compound  theory  remark  E$_c$ − E$_F$ at the interface [eV]  E$_F$ − E$_v$ at the interface [eV]
C15 PrPt$_2$(100) deposited on cubic FeS$_2$(100)  r2SCAN+rVV10 with HSE06 band edges  this method failed a lab check: a barrier's change between two metals on one substrate; 4f levels left out  0.50  1.73